Simulation summary

We ran r²SCAN+U on iron(II,III) oxide [Imma, no. 74] and found that its energy of the lowest non-ferromagnetic order relative to the ferromagnetic state is -195 meV per magnetic atom.